Simulation summary

PBEsol predicts that the band of the twist of NH2 bonded to two Mo (one mode per cell) at the reacting site after the step NH3 → NH2* + H* (NH3 dissociates at a bond to H) on uncovered (110) face of molybdenum (cell area 1.1 nm²) (remark: not checked against measurements; the product may have lower forms) has an infrared intensity (per cell, field normal to the surface) of 0.0 km/mol.

r2SCAN gives Ge migration by the vacancy mechanism in IrO2 in P42/mnm (on Ir's site, paired with a vacancy of Ir) a Bader charge of Ge (at the transition state) of 2.55 e, a magnetic moment of Ge (at the transition state) of 0 μB, a relaxation volume (at the transition state) of 0.3 Å³ and a shortest Ge-O distance (at the transition state) of 1.84 Å.